DFT results

RbK2Cu3Cl6 (C2/m) / HISS (remark: doubtful: it includes the strain energy of another functional's geometry) / ΔE_mix vs. R-3m KCuCl2 and R-3m RbCuCl2: 0.416 meV atom⁻¹